| Compound | Space group | Theory | Lowest zone-center optical phonon frequency (negative if imaginary) [cm^-1] |
|---|---|---|---|
| Au1 Mo1 Zn1 | P4mm, #99 | GGA-PBEsol | 57.86 |